## CoMn$_5$ (space group P$\bar{6}$2m, no. 189)
rSCAN results
calculated band gap: 0.00 eV

## NbS (space group I41md)
HSE06 results
remark: doubtful: it includes the strain energy of another functional's geometry
energy relative to the NiAs type structure: -1.38 meV/atom